Simulation summary

formula & symmetry & case & method & cell volume per atom [A^3/atom] \\
\hline
CrTa4NbC6 & P2/m, #10 & - & PET-OMat-S (machine-learned potential) & 11.0 \\
Pb4SnSTe4 & I4/mmm, #139 & - & HSE & 32.8 \\
Rb2TeO2F4 & I4/m, #87 & - & HSE & 20.0 \\
InGaSSe & R3m & +1.6% biaxial strain in the (0001) plane & rVV10 & 26.9 \\